At the PBE level, δ′-NbN [No. 194] (initialized in form 2 of P63/mmc) shows an electronic density of states near the Fermi level (within about 0.2 eV) of 0.204 states/eV per atom, a mean Fermi velocity ⟨v<sub>F</sub>⟩ of 4.530 10⁵ m/s and a relative energy E<sub>rel</sub> vs. the P63/mmc (form 1) polymorph of -171.4 meV per atom.
At the r2SCAN level, NbNF [No. 65] shows an electronic density of states near the Fermi level (within about 0.2 eV) of 0.461 states/eV per atom.
At the LAK level, Zr<sub>3</sub>TaAl<sub>2</sub>C<sub>2</sub> [No. 156] ([0001] axis strained uniaxially by -0.75%) shows an electronic density of states near the Fermi level (within about 0.2 eV) of 0.335 states/eV per atom.
According to PBEsol, TiTa<sub>3</sub>Nb<sub>2</sub>C<sub>3</sub> [No. 8] (+2% equibiaxial strain in (001), other strain components zero) has an electronic density of states near the Fermi level (within about 0.2 eV) of 0.384 states/eV per atom, a strain energy E<sub>s</sub> of 18.29 meV per atom and an average in-plane stress (tensile positive) of 10.44 GPa.
At the r2SCAN level, NiCu<sub>3</sub> [No. 47] (remark: doubtful) shows an electronic density of states near the Fermi level (within about 0.2 eV) of 0.497 states/eV per atom.
According to LDA, SrVS<sub>3</sub> [No. 194] (with the lattice vectors of BaVS<sub>3</sub>) has an electronic density of states near the Fermi level (within about 0.2 eV) of 0.737 states/eV per atom, a spin polarisation of the electronic states near the Fermi level of 80.10 % and a maximum local spin moment of 0.777 μB.
At the PBE level, Nb<sub>2</sub>W<sub>5</sub> [No. 12] (biaxial ε<sub>∥</sub> = -1%, (010) plane) shows an electronic density of states near the Fermi level (within about 0.2 eV) of 0.422 states/eV per atom, a strain energy E<sub>s</sub> of 4.580 meV per atom and an average in-plane stress (tensile positive) of -4.635 GPa.
According to PBE, MoSiC<sub>2</sub> [No. 160] has an electronic density of states near the Fermi level (within about 0.2 eV) of 0.395 states/eV per atom and a mean Fermi velocity ⟨v<sub>F</sub>⟩ of 3.097 10⁵ m/s.
According to PBE, WN [No. 194] has an electronic density of states near the Fermi level (within about 0.2 eV) of 0.670 states/eV per atom and a mean Fermi velocity ⟨v<sub>F</sub>⟩ of 4.304 10⁵ m/s.
At the PBEsol level, HfZrNb2Si4 [Pmmm] shows an electronic density of states near the Fermi level (within about 0.2 eV) of 0.502 states/eV per atom.
At the LDA level, ordered Nb<sub>0.5</sub>Ta<sub>0.5</sub>Si [No. 47] shows an electronic density of states near the Fermi level (within about 0.2 eV) of 0.472 states/eV per atom and a mean Fermi velocity ⟨v<sub>F</sub>⟩ of 7.331 10⁵ m/s.
According to AM05, VNbO<sub>4</sub> [No. 65] (+2% equibiaxial strain in (100), other strain components zero) has an electronic density of states near the Fermi level (within about 0.2 eV) of 0.651 states/eV per atom, a spin polarisation of the electronic states near the Fermi level of 90.03 % and a maximum local spin moment of 1.685 μB.